1. Heusler SnNbNi₂: r2SCAN (remark: has imaginary modes) largest imaginary phonon frequency -56 cm^-1, max. phonon frequency 222 cm^-1
2. Zn2SnSiN4 in Pmn21: r2SCAN (remark: signs depend on the cell's orientation) electronic contribution to the electro-optic coefficient r13 0.03 pm/V, electronic contribution to the electro-optic coefficient r23 0.01 pm/V, electronic contribution to the electro-optic coefficient r42 0.01 pm/V, electronic contribution to the electro-optic coefficient r51 0.03 pm/V, electronic contribution to the electro-optic coefficient r33 -0.53 pm/V
3. BiMnSe2I in C2/m, at 300 K: r²SCAN+rVV10 median group velocity vg of the heat carriers in the direction of maximum thermal conductivity 1.1 km s⁻¹, median relaxation time τ of the heat carriers in the direction of maximum thermal conductivity 6.9 ps
4. ZnSbF₇ in Imma, No. 74: r2SCAN max. phonon frequency 730 cm^-1, highest Γ-point LO phonon wavenumber 730 cm^-1, average phonon frequency 290 cm^-1, Debye temperature from the first moment of the phonon density of states 557 K, largest phonon DOS gap 77 cm^-1, energy of zero-point lattice vibrations 54.0 meV atom⁻¹
5. Ba2ZrTiN4 in P4mm: r2SCAN one-dimensional rms displacement of Ba atoms at 298 K 0.091 Å, one-dimensional rms displacement of Zr atoms at 298 K 0.062 Å, one-dimensional rms displacement of Ti atoms at 298 K 0.065 Å, one-dimensional rms displacement of N atoms at 298 K 0.089 Å
6. YRuO3 in Pnma: r2SCAN one-dimensional rms displacement of Y atoms at 0 K 0.036 Å, one-dimensional rms displacement of Ru atoms at 0 K 0.030 Å, one-dimensional rms displacement of O atoms at 0 K 0.054 Å
7. Ni2FeSbO6 in R3: r²SCAN+U and HSE06 static k value 12.6
8. AgRuF6 in P-31c: r2SCAN max. phonon frequency 678 cm^-1, average phonon frequency 273 cm^-1, Debye temperature from the first moment of the phonon density of states 523 K, largest phonon DOS gap 252 cm^-1, energy of zero-point lattice vibrations 50.7 meV atom⁻¹, specific heat capacity at constant volume cV (T = 298 K) 0.514 J g⁻¹ K⁻¹